Simulation summary

| compound | space group | system | functional | remark | ionisation energy [eV] | experiment |
|---|---|---|---|---|---|---|
| fluorite CaF₂ | - | (111) surface, 12.6 Å film | HSE06@PBE | - | 9.9 | CaF2 (Fm-3m): ionisation energy = 11.96 eV (printed as work function, Fermi energy plus half the gap) |
| GeSb2SeTe3 | - | sheet | DFT (LDA) | doubtful | 5.3 | - |
| MnC₂O₆ | P2₁/c, monoclinic | sheet, 1 layer | LDA+U | - | 8.6 | - |
| MgHgSeTe | R3m, rhombohedral | (11-20) surface, 8.9 Å film | DFT-r2SCAN | - | 5.7 | - |
| MnNiCl₄ | - | substitutional indium on the manganese site in a sheet, 25% In | DFT-PBEsol | - | 5.3 | - |
| ZrTiO₄ | P2/c, monoclinic | (001) surface, 5.1 Å film | DFT (LDA) | - | 5.9 | - |
| MgZr₂O₅ | Cmcm, orthorhombic | (001) surface, 10.4 Å film | HSE06@PBE | - | 6.6 | - |
| galena (PbS) | Fm-3m, cubic | (001) surface, 8.9 Å film | vdW-DF-C09 | - | 4.6 | PbS (Fm-3m): ionisation energy = 5 eV (photoemission threshold) |